crystal  symmetry  case  method  remark  result
AgAlSnS<sub>4</sub>  P4<sub>3</sub>22  (211) surface plane  r²SCAN  perhaps lowered by a distortion  surface energy 0.49 J/m^2
Hg3Te2Se  Imm2  -  r2SCAN+rVV10  -  volume per atom 32.7 A^3/atom